{"formula": "monoclinic La4Pt3AuGe8", "sg": "Cm, monoclinic", "xc": "r2SCAN", "volume [Å^3/atom]": 21.5}
{"formula": "tetragonal Ca5Au4Ge", "sg": "P4/mmm, tetragonal", "case": "(110)-oriented surface, film thickness 7.5 Å", "xc": "r2SCAN", "workfunction [eV]": 2.90}
{"formula": "HfZr3Bi4", "sg": "Pmmn", "xc": "vdW-DF-C09", "mean density of states in a window of roughly ±0.4 eV centred on E_F [states/eV per atom]": 0.598}
{"formula": "Pd2GeO6", "case": "neutral O vacancy (next to 2 Ge and 1 Pd) in a sheet, 27-atom cell, from the pure elements", "xc": "PBEsol", "energy of formation [eV]": 2.61}
{"formula": "Na2Li3RuO4", "sg": "C2", "xc": "SevenNet-0 (machine-learned potential)", "volume [Å^3/atom]": 12.0}
{"formula": "monoclinic Hf3Zr2S2Se8", "sg": "Cm, monoclinic", "case": "nanosheet, 2 monolayers", "xc": "HSE06+D3(BJ)", "electron affinity χ [eV]": 4.95}
{"formula": "tetragonal TiAgCuAl", "sg": "P4mm, tetragonal", "xc": "PET-OMAD-S (machine-learned potential)", "elastic constant C44 [GPa]": 82.22, "Poisson's ratio from the Hill-averaged bulk and shear moduli": 0.296, "longitudinal acoustic velocity (polycrystalline average) [km s⁻¹]": 5.277, "polycrystalline shear wave velocity [km s⁻¹]": 2.842, "θ_D from elastic constants [K]": 385.8}
{"formula": "monoclinic Ga2Te2S3", "sg": "C2/m, monoclinic", "xc": "BEEF-vdW", "bulk elastic modulus [GPa]": 13}